SiH4 adsorbed on Si-terminated IrSi(011) (axes b < a < c) precovered with 5.7 F per nm² (1.57 nm² cell) was studied in r2SCAN+rVV10//rev-vdW-DF2 (remark: the same calculation in rev-vdW-DF2 missed its lab check on clean surfaces; the surface itself rearranges; an adsorbed state may be short-lived; it may split as it lands; the layer has a lower arrangement that the search missed), where its ΔE_ads (negative for stable adsorption) equals -0.59 eV.
Within r²SCAN, a Ga atom (with a share of the trapped electrons; neighbours O at 1.93, 2.01, 2.01 and 2.08 Å; nearest metal Ga at 2.65 Å; 1.6 Å from the defect) at an O vacancy (charge 0; the missing O was bonded to 2 Ga and 2 Zn; nearest metals Ga at 1.5 Å, Ga at 1.6 Å, Zn at 2.5 Å, Zn at 2.8 Å and Zn at 3.3 Å) in amorphous oxide with a metal composition of In:Ga:Zn = 1:1:4 (remark: not checked against measurements; a learned potential made the glass; includes a lasting rearrangement of the glass; with the core hole its sign may differ) is found to have an initial-state Ga 1s binding energy relative to the average for gallium in the defect-free film of 0.38 eV and a Ga 1s binding energy shift without final-state effects, relative to the same atom in the absence of the defect of 0.12 eV.
a 2-atom Ir cluster on bare Ge(100), with buckled dimers (p(2×2)) (lowest form found, including any reaction with the surface) was studied in r2SCAN+rVV10 (remark: this method missed its lab check; may include a change of the surface itself; an atom lies within the surface; it reacts with the surface, and a lower structure may well be missing), where its binding energy per atom relative to isolated adatoms (positive = bound) equals 0.01 eV.
The recoil ejection of Cl from the surface of aminated monoclinic HfO2(001), with 3.8 bridging NH2 and 3.8 bridging OH per nm², then modified (added HCl: 1.9 per nm²) (kick along the outward normal to the Cl atom, which has 2 Cl-Hf bonds to the surface and lies 0.96 Å below the highest atom, 1.06 nm² cell at 0 K) was studied in HSE06 on r2SCAN geometries (remark: not checked against measurements), where its energy cost of removing a neutral chlorine atom with all atomic positions fixed equals 5.39 eV.
An ordered monolayer of the sulfonic acid C12H26O3S (R-SO3H → RSO3* + H*, R = dodecyl, H* on a surface anion) on unmodified MgO (100) surface was studied in r2SCAN+rVV10 on rev-vdW-DF2 geometries (remark: not checked against measurements; a small difference, which magnifies errors), where its energy change per molecule added on taking the packing density from 3.25 to 3.79 per nm² (negative if energy is released) equals -1.5 eV and its energy change per molecule added on taking the packing density from 3.79 to 4.55 per nm² (negative if energy is released) equals -4.6 eV.
An O atom (bonded to 1 In, 2 Ga and 1 Zn; 3.14 Å from the defect) at an O vacancy with one H 2.3 Å away (charge +1; as H on metal; the missing O was bonded to 1 In, 1 Ga and 2 Zn; the metals nearest to the vacant site are Ga at 2.0 Å, Zn at 2.2 Å, Zn at 2.4 Å, In at 3.0 Å and Ga at 3.1 Å) in a-InGaZnO4 was studied in r²SCAN (remark: such values missed their lab check; a learned potential made the glass; the sign means little, as η is near 1), where its electric quadrupole coupling constant C_Q of the O-17 nucleus equals -2.00 MHz and its EFG asymmetry parameter η equals 0.97.
Within r2SCAN ΔSCF on HSE06 geometries, an N atom (bonded to 1 Al at 1.90 Å and 3 Ga at 1.94 to 1.98 Å; 3.2 Å from the defect's centre; 1.0 Å into the Al0.25Ga0.75N from the interface at the Ga face (0001) of GaN) at an N vacancy (charge +1; 1.0 Å into the Al0.25Ga0.75N from the interface at the Ga face (0001) of GaN) in a stack of pseudomorphic Al0.25Ga0.75N/GaN(0001) (remark: atoms' shifts narrowly missed their lab check; one small model of the interface; the alloy is an ordered stand-in; includes this model's interface dipole) is found to have a ΔE_B(N 1s) with respect to the mean E_B inside the GaN without the defect of 0.40 eV.
The etch step (*O)SiF3 + HF(g) + H2O(g) → *OH + H2O(g) + SiF4(g) (HF breaking the last Si-O back bond, with H2O as the proton's relay; once the site has reacted with 2 HF) on a-SiO2 (1.4 free OH nm⁻²) (Si site, reactant r(Si-F) = 1.56, 1.57, 1.58 Å and r(Si-O) = 1.59 Å, rupture of the 1.59 Å bond, A_cell = 1.45 nm²) was studied in HSE06-D3(BJ)//r2SCAN+rVV10 with a CCSD(T) cluster correction (remark: r2SCAN+rVV10 missed its lab check on barriers; one patch of a glass that a learned potential made; one site of one small amorphous model; the surface is metastable, as it has a lower form), where its E(TS) − E(adsorbed reactants) equals 0.59 eV, its saddle-point energy relative to the separated-reactant asymptote equals -0.54 eV, its reverse barrier from the adsorbed products equals 0.49 eV and its ΔE_overall (maximum of later-state minus earlier-state energy, incl. desorption) equals 1.18 eV.
gaseous TaOBr2 (name: dibromooxotantalum) was studied in binary-encounter-Bethe (BEB) theory on G0W0 levels//ωB97X-D3(BJ) (remark: not checked against measurements), where its total electron-impact ionization cross section at 10 eV equals 0.0841 Å², its total electron-impact ionization cross section at 12 eV equals 0.418 Å², its total electron-impact ionization cross section at 15 eV equals 2.66 Å², its total electron-impact ionization cross section at 20 eV equals 6.24 Å², its total electron-impact ionization cross section at 30 eV equals 10.5 Å² and its total electron-impact ionization cross section at 50 eV equals 13.6 Å².
Within rev-vdW-DF2, a bilayer of SnSSe (S-Sn-Se from the bottom) on GaSe midway between AbbA BaC and AbbA CbA stacking (stacking written from the bottom layer up, anion sites capitalized, lattice mismatch fully accommodated by strain) (remark: not checked against measurements) is found to have a change in electrostatic potential from the bottom vacuum to the top vacuum of 180.5 mV.
A phosphorus–chlorine defect pair (P_Te–Cl_Te) in cubic ZnTe (zinc telluride) [No. 216] (charge 0, Cs symmetry, local vibrational mode: the 7th highest of 9, mostly of atoms other than the defect's P and Cl, in a phonon gap) was studied in r²SCAN, where its higher of the kinetic energy distribution (KED) fractions for the 2 zinc atoms 2.33 Å from the defect's phosphorus equals 0.20, its fraction of the mode's kinetic energy on a nearby Te atom (larger contribution of 2 such atoms) equals 0.12, its mode kinetic energy fraction on the smaller contributor of 2 nearby Te atoms equals 0.07, its fraction of the mode's kinetic energy on a Zn atom 2.33 Å from the defect's P atom (smaller fraction of 2 such atoms) equals 0.05, its squared amplitude of the normalized mass-weighted eigenvector on a Zn atom 2.28 Å from the defect P equals 0.03 and its squared amplitude of the normalized mass-weighted eigenvector on a Zn atom 2.62 Å from the defect Cl equals 0.03.
Within PBE0-D3(BJ) on r2SCAN+rVV10 geometries, the reaction Si-O + HF → Si-F + H-O of one molecule with one Si-O bond in Na2Si2O5 (amorphous) (single typical site: bond length 1.67 Å, Si under attack with 4 O neighbors, departing O with 2 Si neighbors and a bond angle of 128°) (remark: a learned potential made the glass) is found to have a computed gamma-point energy gap of the simulation cell before exposure to the molecule of 5.85 eV, a computed E_g (supercell, Γ, pre-reaction complex) of 6.00 eV and a computed Γ-point electronic gap of the cell in the reaction's final state of 5.95 eV.